First-principles data

[DFT (PBEsol)] orthorhombic S2SnTe2W (Imm2), (110) surface plane, 16.1 Å film: E_surf = 0.25 J/m2